r²SCAN predicts that W-decorated Σ3 (111)[1-10] STGB of BCC Mo (substituting for Mo, 5.82 solute atoms per nm²) (remark: the solute's site lies off the boundary plane) has a nearest-neighbour W–Mo spacing (minimum) of 2.73 Å, a Bader charge of the W solute of -0.12 e and an extra boundary-normal displacement of the grains compared with the clean boundary (positive = expansion) of 0.03 Å.